Calculated properties

crystal, symmetry, method, result
rhombohedral YScSe2, "R-3m, rhombohedral", PET-MAD-S 1.6 (machine-learned potential), elastic constant C44 63.34 GPa; Poisson's ratio (Hill average) 0.295; longitudinal speed of sound in a polycrystal 4.837 km/s; transverse speed of sound in a polycrystal 2.609 km/s; elastic Debye temperature 309.3 K
Hf2Ti3N4, P-3m1, SevenNet-0 (machine-learned potential), elastic constant C44 74.88 GPa; Poisson's ratio (Hill average) 0.314; longitudinal speed of sound in a polycrystal 5.772 km/s; transverse speed of sound in a polycrystal 3.007 km/s; elastic Debye temperature 444.2 K
ScZrNi4Ga2, P-6m2, MACE-MPA-0 (machine-learned potential), elastic constant C44 54.87 GPa; Poisson's ratio (Hill average) 0.308; longitudinal speed of sound in a polycrystal 5.399 km/s; transverse speed of sound in a polycrystal 2.842 km/s; elastic Debye temperature 386.3 K
tetragonal Sc4Ga2N, "I4/mmm, tetragonal", PET-MAD-S 1.6 (machine-learned potential), elastic constant C44 37.71 GPa; Poisson's ratio (Hill average) 0.245
cubic MgPtCuSn, "F-43m, cubic", HSE06 hybrid DFT, elastic constant C44 69.05 GPa; Poisson's ratio (Hill average) 0.387
hexagonal ScSeF, "P6_3/mmc, hexagonal", PET-MAD-S 1.6 (machine-learned potential), elastic constant C44 59.82 GPa; Poisson's ratio (Hill average) 0.289; longitudinal speed of sound in a polycrystal 5.921 km/s; transverse speed of sound in a polycrystal 3.225 km/s; elastic Debye temperature 425.4 K
tetragonal ScPtAg, "I4mm, tetragonal", PET-OMat-S (machine-learned potential), elastic constant C44 49.09 GPa; Poisson's ratio (Hill average) 0.350
hexagonal Li2Ba2SbAs, "P-6m2, hexagonal", PET-OMat-S+D3(BJ) (machine-learned potential), elastic constant C44 30.33 GPa; Poisson's ratio (Hill average) 0.201; longitudinal speed of sound in a polycrystal 3.859 km/s; transverse speed of sound in a polycrystal 2.361 km/s; elastic Debye temperature 253.8 K